{"formula": "TiCr2Ga6", "sg": "C222", "case": "on the lattice of TiCr2Si6", "xc": "DFT-PBE", "computed bandgap [eV]": 0.00}